Crystal, Space group, Theory, D_calc [g/cm^3], Energy above the lowest-energy combination of other phases [meV/atom], E_coh [eV per atom], measured
orthorhombic CeBaO3, No. 62, r²SCAN, 6.30, -39, 6.33, "density = 6.355 g/cm³ (perovskite type, X-ray cell volume)"